Calculations on the junction between InxGa1−xAs (x = 0.4375) and In0.4375Al0.5625As0.875Sb0.125, (001) orientation, at the in-plane lattice constant of InP with HSE06 + SOC yield a CBO (second layer relative to the first layer) of 0.583 eV, a VBO (first layer relative to the second layer) of 0.118 eV, a computed band gap of the first layer of 0.627 eV and a computed band gap of the second layer of 1.33 eV.
Calculations on the junction between Hg0.4375Mg0.5625S0.375Se0.625 and Hg0.0625Cd0.375Mg0.5625S0.875Te0.125, (001) orientation, at the in-plane lattice constant of MgSe0.875Te0.125 with HSE06 + SOC yield a CBO (second layer relative to the first layer) of 0.469 eV, a VBO (first layer relative to the second layer) of 0.00605 eV, a computed band gap of the first layer of 1.71 eV and a computed band gap of the second layer of 2.18 eV.
With HSE06 + SOC, we obtain for the junction between CdS1−xSex (x = 0.1875) and MgS1−xSex (x = 0.1875), (001) orientation, at the in-plane lattice constant of InP a CBO (second layer relative to the first layer) of 1.39 eV, a VBO (first layer relative to the second layer) of 0.687 eV, a computed band gap of the first layer of 1.90 eV and a computed band gap of the second layer of 3.98 eV.
With HSE06 + SOC, we obtain for the junction between Al0.5625Ga0.4375As0.8125Sb0.1875 and GaAs, (001) orientation, at the in-plane lattice constant of GaAs a CBO (second layer relative to the first layer) of -0.254 eV, a VBO (first layer relative to the second layer) of -0.00295 eV, a computed band gap of the first layer of 1.56 eV and a computed band gap of the second layer of 1.30 eV.
With HSE06 + SOC, we obtain for the junction between HgxCd1−xTe (x = 0.3125) and CdTe, (001) orientation, at the in-plane lattice constant of CdTe a CBO (second layer relative to the first layer) of 0.405 eV, a VBO (first layer relative to the second layer) of 0.168 eV, a computed band gap of the first layer of 0.693 eV and a computed band gap of the second layer of 1.27 eV.
With a dielectric-dependent hybrid + SOC, we obtain for Sr0.5Ca0.5SnO3/K0.5Ag0.5TaO3 on Sr0.5Ca0.5SnO3(001) (remark: this method failed a lab check: barrier for electrons) a CBO (second layer relative to the first layer) of -0.188 eV.
When the interface of Ge with Si is measured, the valence band offset is 0.17 eV (in size, disordered overlayer deposited at room temperature, same for both growth sequences). When the interface of Si with Ge is measured, the conduction band offset is 0.12 eV (Si's edge is the higher, 298 K, n-n heterojunction, Ge grown on cleaved Si, capacitance-voltage). With HSE06 + SOC, we obtain for Ge/Si on Si0.125Ge0.875(110) a CBO (second layer relative to the first layer) of -0.430 eV, a VBO (first layer relative to the second layer) of 0.633 eV, a computed band gap of the first layer of 0.676 eV and a computed band gap of the second layer of 0.878 eV.
Calculations on the junction between GaSb and InAs1−xSbx (x = 0.4375), (001) orientation, at the in-plane lattice constant of GaSb with HSE06 + SOC (remark: a layer has next to no gap) yield a CBO (second layer relative to the first layer) of -0.681 eV, a VBO (first layer relative to the second layer) of 0.131 eV, a computed band gap of the first layer of 0.589 eV and a computed band gap of the second layer of 0.0393 eV.